Crystal; Case; Method; Remark; Result
methylated a-SiO2 representing SiOCH, with surface densities of 2.8 nm⁻² for Si-CH3 and 1.4 nm⁻² for OH; reaction O-H* + SiH3Me → O-SiH2Me* + H2 (SiH3Me = methylsilane), 1.45 nm² cell, gas at 10 Pa; transition-state theory on rev-vdW-DF2//r2SCAN+rVV10; "this method missed its lab check on sticking probabilities; one patch of a glass that a learned potential made; the slab may have a lower form"; "log10 of the site-normalised net rate (s⁻¹) at 150 °C, parallel reactions not considered -13.6; log10 of the site-normalised net rate (s⁻¹) at 250 °C, parallel reactions not considered -10.9; log10 of the site-normalised net rate (s⁻¹) at 350 °C, parallel reactions not considered -9.0; log10 of the site-normalised net rate (s⁻¹) at 450 °C, parallel reactions not considered -7.7"
W (110), bare; reaction imidazole → N2C3H3* + H* (by N-H scission), 1.13 nm² cell, gas at 10 Pa; transition-state theory on optB88-vdW//r2SCAN+rVV10; "r2SCAN+rVV10 missed its lab check on sticking probabilities; assumes that the H is carried off; with estimated vibrations"; "log10 of the site-normalised net rate (s⁻¹) at 150 °C, parallel reactions not considered 1.4; log10 of the site-normalised net rate (s⁻¹) at 250 °C, parallel reactions not considered 3.7; log10 of the site-normalised net rate (s⁻¹) at 350 °C, parallel reactions not considered 4.4; log10 of the site-normalised net rate (s⁻¹) at 450 °C, parallel reactions not considered 4.4"
non-crystalline Al2O3 with 7.2 surface OH groups per square nanometer; reaction SiMe(NMe2)3 → SiMe(NMe2)2* + NMe2* (SiMe(NMe2)3 = tris(dimethylamino)(methyl)silane), 1.11 nm² cell, gas at 10 Pa; transition-state theory on HSE06-D3(BJ)//r2SCAN+rVV10; "r2SCAN+rVV10 missed its lab check on sticking probabilities; a lower path may exist; one patch of a glass that a learned potential made; other bonds change too; the slab has a lower form; with estimated vibrations"; "log10 of the site-normalised net rate (s⁻¹) at 150 °C, parallel reactions not considered -13.6; log10 of the site-normalised net rate (s⁻¹) at 250 °C, parallel reactions not considered -12.1; log10 of the site-normalised net rate (s⁻¹) at 350 °C, parallel reactions not considered -11.1; log10 of the site-normalised net rate (s⁻¹) at 450 °C, parallel reactions not considered -10.4"
amorphous Si3N4 with surface densities of 4.3 NH2 and 4.3 NH per nm²; "reaction N-H* + MoO2(acac)2 → N-MoO2(acac)* + Hacac (MoO2(acac)2 = bis(acetylacetonato)dioxomolybdenum) at a full inhibitor layer of acetylacetone (enol) (bound by Hacac + NH2* → C5H7O2* + NH3; 3.4 per nm²), less one molecule per cell,, 1.16 nm² cell, gas at 10 Pa"; transition-state theory on ωB97M-V//r2SCAN+rVV10; "not checked against measurements; crowded by its periodic images; its edge-sharing tetrahedra may be unusually reactive; one patch of a glass that a learned potential made; the slab has a lower form; with estimated vibrations"; "log10 of the site-normalised net rate (s⁻¹) at 150 °C, parallel reactions not considered -15.6; log10 of the site-normalised net rate (s⁻¹) at 250 °C, parallel reactions not considered -13.2; log10 of the site-normalised net rate (s⁻¹) at 350 °C, parallel reactions not considered -11.6"